Simulation summary

germanium diselenide [Fdd2, no. 43] by PBE => volume per atom 34 Å^3/atom